Calculated properties

compound; space group; case; method; remark; result
ordered CdS0.5Se0.5; R-3m, rhombohedral; -; DFT (LDA); doubtful: it includes the strain energy of another functional's geometry; ΔE_f -0.57 eV atom⁻¹
WMo3Te8; Imm2; +1.5% uniaxial strain along [001]; rVV10; -; "lattice constant a 3.587 Å; unit cell dimension b 28.36 Å; unit cell dimension c 6.327 Å; D_calc 7.702 g/cc; ⟨d_NN⟩ 2.766 Å; minimum first-shell coordination distance d_min of W 2.769 Å"
ordered Sc0.5In0.5N; P4/mmm, tetragonal; -; DFT-PBEsol; -; ΔE_f -0.88 eV atom⁻¹
intermetallic RuAl3; P-6m2, hexagonal; -; MACE-MPA-0 (machine-learned potential); -; ΔE_f -0.23 eV atom⁻¹
Zr2NiP (zirconium nickel phosphide); P21/m, monoclinic; -; MACE-MPA-0 (machine-learned potential); -; average volume per atom 16.6 Å³/atom
intermetallic RhNiCuAl3; Amm2, orthorhombic; -; SCAN; -; density of states within about 0.2 eV of the Fermi energy 0.315 states/eV per atom
InGa2N3 (indium gallium nitride); Cmc21, orthorhombic; -; SevenNet-l3i5 (machine-learned potential); -; average volume per atom 13.0 Å³/atom
intermetallic RuNi2Cu; R3m, rhombohedral; -; DFT-PBEsol; -; "density of states within about 0.2 eV of the Fermi energy 1.313 states/eV per atom; mean Fermi velocity ⟨v_F⟩ 2.501 10⁵ m/s; DOS spin polarization near E_F -12.66 %; maximum site-projected spin moment 0.268 Bohr magnetons; free-carrier plasma energy averaged over all directions 5.391 eV; Drude plasma frequency for light polarized in the basal plane 6.095 eV"
W2AuAl5; P4/mmm; +1% biaxial strain in the (001) plane; DFT-PBE; -; lattice strain Δd/d_0 of the (001) planes -0.586 %
NbTaCr2N2; P4mm; -; DFT (r2SCAN); doubtful: the average over energy may be far from the value at the Fermi level itself, and can even change the other way; density of states within about 0.2 eV of the Fermi energy 0.359 states/eV per atom
MgScYO4 (magnesium scandium yttrium oxide); Aem2, orthorhombic; at p = 6 GPa; RPBE; -; average volume per atom 12.0 Å³/atom
CdRbGeAs2; P-1, triclinic; -3.6% uniaxial deformation along [100]; DFT (LDA); -; computed E_g 0.61 eV
ordered NiSi0.5Ge0.5; Pmc21, orthorhombic; -; DFT (LDA); doubtful: it includes the strain energy of another functional's geometry; ΔE_f -0.48 eV atom⁻¹
In4Se3; Pnnm; -; DFT-PBEsol; -; average volume per atom 27.0 Å³/atom
Cu2TiWO6 (copper titanium tungsten oxide); R-3, rhombohedral; -; PET-MAD-S 1.6 (machine-learned potential); -; "G_VRH 82.06 GPa; Young's modulus E in the Hill approximation 218.2 GPa; elastic modulus C11 343.8 GPa; elastic modulus C12 177.5 GPa; elastic modulus C13 155.4 GPa; elastic modulus C33 273.2 GPa"
AlB3N2P2; Pmm2, orthorhombic; -; PBE+D3(BJ); without LO-TO splitting; top zone-centre optical mode 1387 cm^-1